Simulation summary

SOGGA11 gives Hf on the Nb site (Hf_{Nb}) in Ti₂NbSn (P4₂/mmc, #131) (1 out of 8) a D(E) averaged from about 0.4 eV below to about 0.4 eV above E_F of 1.393 states/eV per atom. DD-RSH-CAM gives Ga on the Ge site (Ga_{Ge}) in GeSiO₄ (I4̄, #82) (1 out of 5) a net spin magnetic moment per cell of 1 μB and a maximum spin magnetic moment on a single atom of 0.238 μB. LDA gives ScInAlN₃ (C2/c, #15) (remark: doubtful: it includes the strain energy of another functional's geometry) an enthalpy of formation of -1.39 eV/atom. r²SCAN predicts that Te on the P site (Te_{P}) in ZrIrP (Pnma, #62) (1 out of 8) has a length of lattice vector a of 6.593 Å, a b-axis lattice constant of 3.873 Å, a c lattice constant of 7.456 Å, an average distance from the dopant site to its 9 nearest neighbors of 2.762 Å and a relative change in volume per atom of 3.191 %. PET-OMat-S (machine-learned potential) gives BaWFeP₂(100) surface (I4̄m2, #119) (3.8 Å thick film) a γ_surf of 1.22 J m-2. r²SCAN predicts that Sc₃NiGa₃Ge₂(101̄0) surface (P6̄2m, #189) (11.4 Å thick film) has a γ_surf of 1.02 J m-2. GGA-PBEsol predicts that a neutral missing O atom (v_{O}) (4-fold site) in Sr₂Sc₂O₅ (C2/m, #12) (vs. pure elements, 36 atoms/cell) has a defect formation enthalpy ΔH_f of 6.23 eV. HSE predicts that BaMgPdAl (R3m, #160) has a D(E) averaged from about 0.2 eV below to about 0.2 eV above E_F of 0.594 states/eV per atom and a ⟨v_F⟩ of 5.266 10⁵ m/s. HSE gives CaMg2P2O8 (P-3) a computed lowest direct bandgap of 6.804 eV. optB86b-vdW gives a neutral missing S atom (v_{S}) (site 2 of 3) in a sheet of Hf₂PtS₃Se₃ (27-atom supercell) an electron affinity of 5.51 eV. GGA-PBEsol gives Pt on the Ni site (Pt_{Ni}) in Rh₇Ni₂ (P3̄1m, #162) (1 out of 6) a substitutional energy of -0.32 eV. PET-OMAD-S (machine-learned potential) gives Sr₂IrGe (R3m, #160) an elastic tensor component C11 of 81.75 GPa, an elastic tensor component C12 of 36.70 GPa, an elastic tensor component C13 of -0.01 GPa, an elastic tensor component C33 of -0.04 GPa and an elastic tensor component C44 of 0.00 GPa.